Calculated properties

tetragonal BaSrZrSnO<sub>6</sub> (P4<sub>2</sub>/mmc); PBEsol; enthalpy of formation: -2.88 eV atom⁻¹
AuCuNiSn (Pmn21); PBEsol; DOS near E<sub>F</sub> (about ±0.2 eV): 0.464 states/eV per atom
orthorhombic ordered AlAs<sub>0.5</sub>Sb<sub>0.5</sub> (C222); PBEsol; a: 5.930 Å; unit-cell parameter b: 17.71 Å; c-axis length: 5.924 Å; density: 4.013 g/cm3; mean NN distance: 2.520 Å; smallest first-neighbour distance of antimony: 2.643 Å
tetragonal Ba<sub>2</sub>ScTaO<sub>6</sub> (P4/mmm), constrained to the Ba<sub>2</sub>AlTaO<sub>6</sub> lattice; PBEsol; lowest zone-centre optic mode frequency (negative when imaginary): 76.99 1/cm